Calculated properties

When La2PdGa3Al4 (P-4m2) is calculated with DFT (r2SCAN), the Vzz at the La nucleus is -4.31 ×10²¹ V/m², the EFG asymmetry parameter η at the La site is 0.47, the absolute value of eQV_zz/h at the lanthanum nucleus is 21.5 MHz, the highest ν_NQR(La) is 4.50 MHz, the Vzz at the Pd nucleus is -5.60 ×10²¹ V/m² and the EFG asymmetry parameter η at the Pd site is 0.00.